Ir(CH3NC(CH2)NCH3) adsorbed on Si-terminated IrSi(011) (axes b < a < c) / rev-vdW-DF2 / length of the Ir–N bond in the adsorbed state: 2.11 Å